First-principles data

According to DD-PBE0 on HSE06 geometries, a substitutional calcium impurity at the hafnium site adjacent to a substitutional niobium impurity at the hafnium site (Ca$_{\mathrm{Hf}}$–Nb$_{\mathrm{Hf}}$) in monoclinic hafnium dioxide (space group P2$_{1}$/c, no. 14) (charge 0, spin 1/2, about C1 symmetry, nucleus: Hf with 7 O at 2.04 to 2.22 Å, 2.21 Å from the atom with the most spin) (remark: this charge is never the stable one; the isotropic part lacks core polarization) has an isotropic hyperfine coupling constant of ¹⁷⁷Hf of -14.9 MHz and a ¹⁷⁷Hf anisotropic hyperfine parameter b (A∥ = a + 2b) of -0.65 MHz.